Computed values

BN [F-43m], Mg on B's site next to Mg on B's site, charge 0, spin 1, about C2v symmetry, nucleus: N with 4 B at 1.54 to 1.58 Å, 2.38 Å from the atom with the most spin, mean of 4 alike; DD-PBE0 on HSE06 geometries (remark: probably depends on the cell's size); isotropic part of the nitrogen-14 hyperfine tensor 1.73 MHz; ¹⁴N dipolar HFCC A_dip (A∥ = A_iso + 2A_dip) 1.24 MHz; ¹⁴N NQCC 0.41 MHz; Voronoi atomic spin population ρ 0.038 electrons
wurtzite aluminum nitride, defect pair of a Mg atom occupying an Al lattice site and an Y atom occupying an Al lattice site, charge 0, spin 1/2, about Cs symmetry, nucleus: N with 4 Al at 1.85 to 1.91 Å, 2.8 Å from the atom with the most spin, mean of 2 alike; HSE; isotropic part of the nitrogen-14 hyperfine tensor 2.42 MHz; ¹⁴N dipolar HFCC A_dip (A∥ = A_iso + 2A_dip) 2.63 MHz; ¹⁴N NQCC 0.12 MHz; ηQ 0.16; Voronoi atomic spin population ρ 0.044 electrons; l = 0 projected spin population in the atom's PAW sphere 0.002 electrons
wurtzite gallium nitride [P63mc], defect pair of a B atom occupying a Ga lattice site and a Fe atom occupying a Ga lattice site, charge -1, spin 2, about C1 symmetry, nucleus: N with 3 Ga at 1.91 Å and 1 Fe at 2.06 Å, 2.06 Å from the atom with the most spin; HSE; isotropic part of the nitrogen-14 hyperfine tensor 3.18 MHz; ¹⁴N dipolar HFCC A_dip (A∥ = A_iso + 2A_dip) 0.58 MHz; ¹⁴N NQCC -1.36 MHz; ηQ 0.21; Voronoi atomic spin population ρ 0.057 electrons; l = 0 projected spin population in the atom's PAW sphere 0.004 electrons